According to PBEsol+SOC, SrNi2F6 (P-31m) has a net magnetization of 0.44 μB per atom.

According to DFT (LDA), Fe<sub>2</sub>Al (P-3m1, #164) has a net magnetization of 1.41 μB per atom.

According to DFT-r2SCAN, CrW<sub>3</sub>Sb<sub>8</sub> (P422, #89) (remark: not the ground state) has a net magnetization of 0.27 μB per atom.

At the optPBE-vdW level, CrMn2Ni (P4/mmm) (+1.5% uniaxial strain along [100], other dimensions held) (remark: doubtful) shows a net magnetization of 1.10 μB per atom.

At the B3LYP level, stannite-type CuMn2InSe4 (I-42m) (-2.25% biaxial strain in the (001) plane) shows a net magnetization of 0.00 μB per atom.

At the mBJ level, MnGa<sub>2</sub>S<sub>2</sub>O<sub>2</sub> (C2, #5) (remark: not the ground state) shows a net magnetization of 0.71 μB per atom.

At the DFT-PBEsol level, Er3InN (Pm-3m) shows a net magnetization of 1.58 μB per atom.

According to optB86b-vdW, La<sub>2</sub>GaFeO<sub>6</sub> (R-3, #148) (remark: not the ground state) has a net magnetization of 0.50 μB per atom.

At the DFT-PBEsol level, TaMnRu2 (P4/mmm) shows a net magnetization of 0.95 μB per atom.

At the PBEsol+SOC level, Sr<sub>2</sub>MnSnO<sub>6</sub> (I4/m, #87) (under biaxial strain of -2.4% in the (001) plane) shows a net magnetization of 0.30 μB per atom.

At the TASK level, MoGaOCl4 (C2) shows a net magnetization of 0.14 μB per atom.

According to PBEsol+SOC, triclinic copper(II) tungstate (remark: not the ground state) has a net magnetization of 0.16 μB per atom.

At the BEEF-vdW level, MgCuF4 (P21/c) shows a net magnetization of 0.17 μB per atom.

At the vdW-DF2 level, vanadium diselenide (R-3m, #166) shows a net magnetization of 0.35 μB per atom.

According to HLE17, CoBi<sub>2</sub>O<sub>6</sub> (P-31m, #162) (ε_[0001] = +1.6%, uniaxial) has a net magnetization of 0.33 μB per atom.

At the DFT-PBEsol level, Hf<sub>3</sub>VCN<sub>3</sub> (I4mm, #107) (remark: not the ground state) shows a net magnetization of 0.13 μB per atom.